Calculated properties

CeOF$_2$ [P4/mmm, no. 123] was studied in r²SCAN, where its Ce–O nearest-neighbor distance equals 2.08 Å and its Ce–F nearest-neighbor distance equals 2.28 Å.